{"formula": "gaseous Co(CO)(NO)(py)⁻", "case": "doublet, anion of: carbonyl(nitrosyl)(pyridine)cobalt", "xc": "ωB97X-D3(BJ)", "Hirshfeld spin population on the nitrosyl ligand": 1.40, "Hirshfeld spin population on the pyridine ligand": 0.85}